Calculated properties

According to PBE force theorem, Monte Carlo, CrSCl (space group I41md) (transition: Curie) has a Curie temperature by the force theorem of 157 K.